crystal; symmetry; system; method; remark; result
GaAl3P4; P-43m; Si on Ga's site, an ordered alloy, in the growth that favours it most, with chemical potentials relative to the elements of -0.25 eV for Si and -0.94 eV for Ga; r2SCAN with HSE06 band edges; not checked against measurements; "E_form at the VBM (q = +1) -1.18 eV; E_form at the VBM (q = -1) 3.83 eV; formation energy with the Fermi level at midgap -0.03 eV"
ferroelectric lithium tantalate; R3c; Pt(i), dopant-favourable growth limit, μ_Pt − μ_Pt(elemental) = 0 eV; r2SCAN with HSE06 band edges; "a lower state may be missing; the guest may have taken a host atom's site; not checked against measurements"; E_form at the VBM (q = +2) -1.79 eV
Si2CN4; Aea2; S on N's site, on the 8b site with 1 C neighbours at a mean 1.21 Å, with the pure elements as reservoirs; HSE06; not checked against measurements; E_form at the VBM (q = -2) 10.67 eV
cubic ordered Mg0.75Cd0.25Te; P-43m; Ga(Mg), atomically ordered alloy, growth limit most favourable to defect formation, gallium and magnesium chemical potentials of -0.43 and -1.66 eV, respectively, measured from the elements; r2SCAN+rVV10 with HSE06 band edges; not checked against measurements; "E_form at the VBM (q = +1) -1.03 eV; E_form at the VBM (q = -1) 3.23 eV"
rhombohedral barium titanate; -; Sb(Ti), μ_Sb = 0 eV and μ_Ti = 0 eV, referenced to the elements; r2SCAN with HSE06 band edges; not checked against measurements; "E_form at the VBM (q = +1) 2.99 eV; formation energy with the Fermi level at midgap 4.97 eV"
InAl3As4; P-43m; Sn on In's site, an ordered alloy, in the growth that favours it most, with chemical potentials relative to the elements of 0 eV for Sn and -0.63 eV for In; r2SCAN with HSE06 band edges; not checked against measurements; "E_form at the VBM (q = +1) -0.94 eV; E_form at the VBM (q = 0) 1.03 eV; E_form at the VBM (q = -1) 3.20 eV; formation energy with the Fermi level at midgap 0.14 eV"
monoclinic ordered Ga0.125Al0.875N; Cm; Au(Al), ordered alloy, 2a site coordinated by 4 N at an average distance of 1.90 Å, under the growth conditions most favorable for this defect, Δμ_Au = -0.17 eV and Δμ_Al = -2.23 eV relative to the elemental phases; r2SCAN with HSE06 band edges; "an unsure finite-size correction; not checked against measurements"; E_form at the VBM (q = -3) 17.68 eV
cubic ordered In0.25Al0.75P; P-43m; N(P), atomically ordered alloy, growth limit most favourable to defect formation, nitrogen and phosphorus chemical potentials of -1.76 and 0 eV, respectively, measured from the elements; r2SCAN with HSE06 band edges; "the defect may not keep this charge in a larger cell; not checked against measurements"; E_form at the VBM (q = -1) 4.82 eV